Calculated properties

famatinite Cu₃SbS₄ (I4̄2m) by r2SCAN+SOC (remark: The undoped crystal's own electrons and holes change the coefficient by 10 μV/K or more up to 10²¹ per cm³ at 300 K, up to 10²¹ at 600 K and up to 10²¹ at 900 K, and the second set's often at heavier doping and lower temperature too. Those values hang on the overlap, and on giving electrons and holes the same relaxation time. r2SCAN can close a real gap. HSE06 gives these bands a gap of 0.43 eV) -> thermopower of the undoped material at 300 K assuming DOS-proportional scattering -10 μV/K, thermopower of the undoped material at 600 K assuming DOS-proportional scattering -8 μV/K, thermopower of the undoped material at 900 K assuming DOS-proportional scattering -1 μV/K